Simulation summary

[r²SCAN+U] orthorhombic Co2 Cs2 O5 (Cccm): density = 4.17 g/cc, decomposition energy ΔEd (compound minus competing phases) = 117 meV per atom